DFT results

## (100) crystal plane of beta-phase ZrF4, as a surface, reaction ZrBr2* + F* + SiBr4(g) → ZrBr3* + SiFBr3(g) at a top Zr atom (originally bonded to 6 F), 1.54 nm² surface cell
RPBE//r²SCAN+rVV10 results
remark: not checked against measurements; a state may be metastable
ligand-uptake reaction energy: 0.45 eV